DFT-r2SCAN run on Ir7Nb5 (space group Pmm2), Ta_Nb (site 2 of 3), 20% Ta finished: density of states within about 0.4 eV of the Fermi level = 0.750 states/eV per atom
MACE-MPA-0 (machine-learned potential) run on Na5SbO5 (space group C2/m) finished: volume = 13.6 Å³/atom
DFT-HSE06 run on CoCaBaN2 (space group C2/m), S_N (5-fold site), 12.5% S finished: net spin moment of the cell = 7 μB, largest spin moment on one atom = 1.836 μB
MS0 run on copper aluminum telluride (space group I-42d), Hf_Al, 25% Hf finished: net spin moment of the cell = 1 μB, largest spin moment on one atom = 0.574 μB
r²SCAN-L run on Ru3CuNi2Pt2 (space group I4mm) (remark: doubtful: it includes the strain energy of another functional's geometry) finished: energy of mixing from PtNiCu2 and PtNiRu2 in the P4mm structure = 108.4 meV/atom
DFT-HSE06 run on Ag4C4N4Te3S (space group Pm) (remark: doubtful: it includes the strain energy of another functional's geometry) finished: energy of mixing from AgCNS and AgCNTe in the Pnnm structure = 5.997 meV/atom
rev-vdW-DF2 run on Au3Ca4Sb (space group I4/mmm), neutral V_Ca, 32-atom cell finished: density of states within about 0.4 eV of the Fermi level = 0.404 states/eV per atom
DFT-HSE06 run on Mg2Sc3Cu (space group P4/mmm) finished: density of states within about 0.4 eV of the Fermi level = 0.560 states/eV per atom
r²SCAN+D3(BJ)-ATM run on YZrSb (space group I4/mmm), Bi substituting for Sb, 1 in 10 finished: density of states within about 0.4 eV of the Fermi level = 0.895 states/eV per atom
PET-OMAD-S (machine-learned potential) run on Mo2VB2 (space group P4/mbm) finished: volume = 10.6 Å³/atom
r²SCAN+rVV10 run on Sc2HfRu3 (space group P-3m1), Pd substituting for Ru (next to 1 Hf and 7 Sc), 1 in 18 finished: density of states within about 0.4 eV of the Fermi level = 0.527 states/eV per atom
DFT (LDA) run on PtSeTe (space group P3m1), neutral Te vacancy, 27-atom cell, from the pure elements (remark: doubtful: it includes the strain energy of another functional's geometry) finished: formation energy = 2.65 eV